Computed values

## Fr2RaU2O7 (space group I4/mmm)
r2SCAN+U shifted to the HSE06 gap results
direct absorption edge (α = 1 μm⁻¹): 5.06 eV
theoretical absorption onset relative to the band gap: 1.31 eV
direct absorption edge (α = 10 μm⁻¹): 5.28 eV
coefficient of direct absorption for 589 nm light: 0.00 per μm
theoretical maximum power conversion efficiency of a 0.5 μm thick solar cell from direct absorption: 0.1 %

## Rb3Mg2HgCl9 (space group P-3m1)
r2SCAN+rVV10 shifted to the HSE06 gap results
direct absorption edge (α = 1 μm⁻¹): 4.01 eV
theoretical absorption onset relative to the band gap: 0.49 eV
direct absorption edge (α = 10 μm⁻¹): 4.85 eV
coefficient of direct absorption for 589 nm light: 0.00 per μm
theoretical maximum power conversion efficiency of a 0.5 μm thick solar cell from direct absorption: 0.1 %

## Li3PdSc3O8 (space group R-3m)
r2SCAN shifted to the HSE06 gap results
direct absorption edge (α = 1 μm⁻¹): 4.02 eV
theoretical absorption onset relative to the band gap: 0.52 eV
direct absorption edge (α = 10 μm⁻¹): 4.52 eV
coefficient of direct absorption for 589 nm light: 0.00 per μm
theoretical maximum power conversion efficiency of a 0.5 μm thick solar cell from direct absorption: 0.2 %

## RaSi(PO4)2 (space group C2/m)
r2SCAN shifted to the HSE06 gap results
direct absorption edge (α = 1 μm⁻¹): 8.09 eV
theoretical absorption onset relative to the band gap: 1.06 eV
direct absorption edge (α = 10 μm⁻¹): 8.94 eV
coefficient of direct absorption for 589 nm light: 0.00 per μm
theoretical maximum power conversion efficiency of a 0.5 μm thick solar cell from direct absorption: 0.0 %

## alpha-sodium vanadium trioxide
r2SCAN shifted to the HSE06 gap results
direct absorption edge (α = 1 μm⁻¹): 4.91 eV
theoretical absorption onset relative to the band gap: 0.04 eV
direct absorption edge (α = 10 μm⁻¹): 4.99 eV
coefficient of direct absorption for 589 nm light: 0.00 per μm
theoretical maximum power conversion efficiency of a 0.5 μm thick solar cell from direct absorption: 0.0 %

## RbLiMgO2 (space group C2/m)
r2SCAN shifted to the HSE06 gap results
direct absorption edge (α = 1 μm⁻¹): 5.04 eV
theoretical absorption onset relative to the band gap: 0.08 eV
direct absorption edge (α = 10 μm⁻¹): 5.83 eV
coefficient of direct absorption for 589 nm light: 0.00 per μm
theoretical maximum power conversion efficiency of a 0.5 μm thick solar cell from direct absorption: 0.0 %

## Cs2La2HfSe6 (space group C2/m)
r2SCAN+rVV10 shifted to the HSE06 gap results
direct absorption edge (α = 1 μm⁻¹): 3.08 eV
theoretical absorption onset relative to the band gap: 0.43 eV
direct absorption edge (α = 10 μm⁻¹): 3.26 eV
coefficient of direct absorption for 589 nm light: 0.00 per μm
theoretical maximum power conversion efficiency of a 0.5 μm thick solar cell from direct absorption: 3.3 %

## CdMnV2O7 (space group C2)
r2SCAN+U shifted to the HSE06 gap results
direct absorption edge (α = 1 μm⁻¹): 2.98 eV
theoretical absorption onset relative to the band gap: 0.06 eV
direct absorption edge (α = 10 μm⁻¹): 3.09 eV
coefficient of direct absorption for 589 nm light: 0.00 per μm
theoretical maximum power conversion efficiency of a 0.5 μm thick solar cell from direct absorption: 4.6 %

## ordered Cs0.5Li0.5Br (space group P4/nmm)
r2SCAN+rVV10 shifted to the HSE06 gap results
direct absorption edge (α = 1 μm⁻¹): 5.87 eV
theoretical absorption onset relative to the band gap: 0.34 eV
direct absorption edge (α = 10 μm⁻¹): 6.51 eV
coefficient of direct absorption for 589 nm light: 0.00 per μm
theoretical maximum power conversion efficiency of a 0.5 μm thick solar cell from direct absorption: 0.0 %

## CrHPO3·2H2O (space group P212121)
r2SCAN+U shifted to the HSE06 gap results
direct absorption edge (α = 1 μm⁻¹): 4.54 eV
theoretical absorption onset relative to the band gap: 0.03 eV
direct absorption edge (α = 10 μm⁻¹): 7.64 eV
coefficient of direct absorption for 589 nm light: 0.00 per μm
theoretical maximum power conversion efficiency of a 0.5 μm thick solar cell from direct absorption: 0.0 %

## Bi2(SO4)3 (dibismuth trisulfate) (space group P21/c)
r2SCAN shifted to the HSE06 gap with spin–orbit coupling results
direct absorption edge (α = 1 μm⁻¹): 4.64 eV
theoretical absorption onset relative to the band gap: 0.10 eV
direct absorption edge (α = 10 μm⁻¹): 4.71 eV
coefficient of direct absorption for 589 nm light: 0.00 per μm
theoretical maximum power conversion efficiency of a 0.5 μm thick solar cell from direct absorption: 0.0 %

## NaCaCrCl6 (space group P-31c)
r2SCAN+U+rVV10 shifted to the HSE06 gap results
direct absorption edge (α = 1 μm⁻¹): 4.21 eV
theoretical absorption onset relative to the band gap: 0.10 eV
direct absorption edge (α = 10 μm⁻¹): 4.81 eV
coefficient of direct absorption for 589 nm light: 0.00 per μm
theoretical maximum power conversion efficiency of a 0.5 μm thick solar cell from direct absorption: 0.0 %

## C8H14O12Zn (space group P-1)
r2SCAN+rVV10 shifted to the HSE06 gap results
direct absorption edge (α = 1 μm⁻¹): 4.74 eV
theoretical absorption onset relative to the band gap: 0.35 eV
direct absorption edge (α = 10 μm⁻¹): 5.16 eV
coefficient of direct absorption for 589 nm light: 0.00 per μm
theoretical maximum power conversion efficiency of a 0.5 μm thick solar cell from direct absorption: 0.0 %

## MoO(PO4) (space group P4/n)
r2SCAN+U+rVV10 shifted to the HSE06 gap results
direct absorption edge (α = 1 μm⁻¹): 2.78 eV
theoretical absorption onset relative to the band gap: 0.19 eV
direct absorption edge (α = 10 μm⁻¹): 4.74 eV
coefficient of direct absorption for 589 nm light: 0.00 per μm
theoretical maximum power conversion efficiency of a 0.5 μm thick solar cell from direct absorption: 6.6 %

## NaTlMg2F6 (space group P4/mmm)
r2SCAN shifted to the HSE06 gap results
direct absorption edge (α = 1 μm⁻¹): 5.65 eV
theoretical absorption onset relative to the band gap: 0.00 eV
direct absorption edge (α = 10 μm⁻¹): 5.71 eV
coefficient of direct absorption for 589 nm light: 0.00 per μm
theoretical maximum power conversion efficiency of a 0.5 μm thick solar cell from direct absorption: 0.0 %

## PbNpZrO6 (space group P-31c)
r2SCAN shifted to the HSE06 gap results
direct absorption edge (α = 1 μm⁻¹): 3.02 eV
theoretical absorption onset relative to the band gap: 0.06 eV
direct absorption edge (α = 10 μm⁻¹): 3.65 eV
coefficient of direct absorption for 589 nm light: 0.00 per μm
theoretical maximum power conversion efficiency of a 0.5 μm thick solar cell from direct absorption: 3.8 %

## CsRb2CdBr5 (space group I4/mcm)
r2SCAN+rVV10 shifted to the HSE06 gap results
direct absorption edge (α = 1 μm⁻¹): 4.29 eV
theoretical absorption onset relative to the band gap: 0.15 eV
direct absorption edge (α = 10 μm⁻¹): 5.19 eV
coefficient of direct absorption for 589 nm light: 0.00 per μm
theoretical maximum power conversion efficiency of a 0.5 μm thick solar cell from direct absorption: 0.0 %

## K2Cd3F8 (space group C2/m)
r2SCAN shifted to the HSE06 gap results
direct absorption edge (α = 1 μm⁻¹): 6.50 eV
theoretical absorption onset relative to the band gap: 0.67 eV
direct absorption edge (α = 10 μm⁻¹): 7.25 eV
coefficient of direct absorption for 589 nm light: 0.00 per μm
theoretical maximum power conversion efficiency of a 0.5 μm thick solar cell from direct absorption: 0.0 %

## FrAg2CuSe2 (space group C2/m)
r2SCAN+rVV10 shifted to the HSE06 gap results
direct absorption edge (α = 1 μm⁻¹): 2.87 eV
theoretical absorption onset relative to the band gap: 0.26 eV
direct absorption edge (α = 10 μm⁻¹): 3.20 eV
coefficient of direct absorption for 589 nm light: 0.00 per μm
theoretical maximum power conversion efficiency of a 0.5 μm thick solar cell from direct absorption: 5.4 %

## C12H14N2O5 (space group P-1)
r2SCAN+rVV10 shifted to the HSE06 gap results
direct absorption edge (α = 1 μm⁻¹): 3.73 eV
theoretical absorption onset relative to the band gap: 0.18 eV
direct absorption edge (α = 10 μm⁻¹): 3.94 eV
coefficient of direct absorption for 589 nm light: 0.00 per μm
theoretical maximum power conversion efficiency of a 0.5 μm thick solar cell from direct absorption: 0.5 %

## Cs2PbBr3F (space group Immm)
r2SCAN+rVV10 shifted to the HSE06 gap results
direct absorption edge (α = 1 μm⁻¹): 3.26 eV
theoretical absorption onset relative to the band gap: 0.00 eV
direct absorption edge (α = 10 μm⁻¹): 3.95 eV
coefficient of direct absorption for 589 nm light: 0.00 per μm
theoretical maximum power conversion efficiency of a 0.5 μm thick solar cell from direct absorption: 2.5 %

## C12H13CsO9 (space group P-1)
r2SCAN+rVV10 shifted to the HSE06 gap results
direct absorption edge (α = 1 μm⁻¹): 5.61 eV
theoretical absorption onset relative to the band gap: 0.04 eV
direct absorption edge (α = 10 μm⁻¹): 6.49 eV
coefficient of direct absorption for 589 nm light: 0.00 per μm
theoretical maximum power conversion efficiency of a 0.5 μm thick solar cell from direct absorption: 0.0 %

## C8H7NO3S (space group P21/m)
r2SCAN+rVV10 shifted to the HSE06 gap results
direct absorption edge (α = 1 μm⁻¹): 4.62 eV
theoretical absorption onset relative to the band gap: 0.04 eV
direct absorption edge (α = 10 μm⁻¹): 4.88 eV
coefficient of direct absorption for 589 nm light: 0.00 per μm
theoretical maximum power conversion efficiency of a 0.5 μm thick solar cell from direct absorption: 0.0 %

## Mg4NiO5 (space group C2/m)
r2SCAN+U shifted to the HSE06 gap results
direct absorption edge (α = 1 μm⁻¹): 5.80 eV
theoretical absorption onset relative to the band gap: 0.53 eV
direct absorption edge (α = 10 μm⁻¹): 5.89 eV
coefficient of direct absorption for 589 nm light: 0.00 per μm
theoretical maximum power conversion efficiency of a 0.5 μm thick solar cell from direct absorption: 0.0 %

## Y2Ti2O7 (yttrium dititanate) (space group C2/m)
r2SCAN shifted to the HSE06 gap results
direct absorption edge (α = 1 μm⁻¹): 5.74 eV
theoretical absorption onset relative to the band gap: 0.08 eV
direct absorption edge (α = 10 μm⁻¹): 5.81 eV
coefficient of direct absorption for 589 nm light: 0.00 per μm
theoretical maximum power conversion efficiency of a 0.5 μm thick solar cell from direct absorption: 0.0 %

## Nb9O21(AsO4) (space group C2)
r2SCAN shifted to the HSE06 gap results
direct absorption edge (α = 1 μm⁻¹): 4.27 eV
theoretical absorption onset relative to the band gap: 0.54 eV
direct absorption edge (α = 10 μm⁻¹): 4.61 eV
coefficient of direct absorption for 589 nm light: 0.00 per μm
theoretical maximum power conversion efficiency of a 0.5 μm thick solar cell from direct absorption: 0.0 %

## K4Ni3F10 (space group I4/mmm)
r2SCAN+U shifted to the HSE06 gap results
direct absorption edge (α = 1 μm⁻¹): 6.50 eV
theoretical absorption onset relative to the band gap: 0.27 eV
direct absorption edge (α = 10 μm⁻¹): 6.63 eV
coefficient of direct absorption for 589 nm light: 0.00 per μm
theoretical maximum power conversion efficiency of a 0.5 μm thick solar cell from direct absorption: 0.0 %

## C17H12N2O4 (space group P-1)
r2SCAN+rVV10 shifted to the HSE06 gap results
direct absorption edge (α = 1 μm⁻¹): 2.84 eV
theoretical absorption onset relative to the band gap: 0.08 eV
direct absorption edge (α = 10 μm⁻¹): 3.89 eV
coefficient of direct absorption for 589 nm light: 0.00 per μm
theoretical maximum power conversion efficiency of a 0.5 μm thick solar cell from direct absorption: 3.9 %

## Na2PbI4 (space group Cmmm)
r2SCAN+rVV10 shifted to the HSE06 gap results
direct absorption edge (α = 1 μm⁻¹): 3.75 eV
theoretical absorption onset relative to the band gap: 0.19 eV
direct absorption edge (α = 10 μm⁻¹): 4.14 eV
coefficient of direct absorption for 589 nm light: 0.00 per μm
theoretical maximum power conversion efficiency of a 0.5 μm thick solar cell from direct absorption: 0.4 %

## TlBH4 (space group Imm2)
r2SCAN shifted to the HSE06 gap results
direct absorption edge (α = 1 μm⁻¹): 4.88 eV
theoretical absorption onset relative to the band gap: 0.33 eV
direct absorption edge (α = 10 μm⁻¹): 5.41 eV
coefficient of direct absorption for 589 nm light: 0.00 per μm
theoretical maximum power conversion efficiency of a 0.5 μm thick solar cell from direct absorption: 0.0 %

## KLiTlF5 (space group C2/c)
r2SCAN shifted to the HSE06 gap results
direct absorption edge (α = 1 μm⁻¹): 5.85 eV
theoretical absorption onset relative to the band gap: 0.61 eV
direct absorption edge (α = 10 μm⁻¹): 6.16 eV
coefficient of direct absorption for 589 nm light: 0.00 per μm
theoretical maximum power conversion efficiency of a 0.5 μm thick solar cell from direct absorption: 0.0 %

## AgHIBr (space group R3m)
r2SCAN+rVV10 shifted to the HSE06 gap results
direct absorption edge (α = 1 μm⁻¹): 3.15 eV
theoretical absorption onset relative to the band gap: 0.13 eV
direct absorption edge (α = 10 μm⁻¹): 4.63 eV
coefficient of direct absorption for 589 nm light: 0.00 per μm
theoretical maximum power conversion efficiency of a 0.5 μm thick solar cell from direct absorption: 3.0 %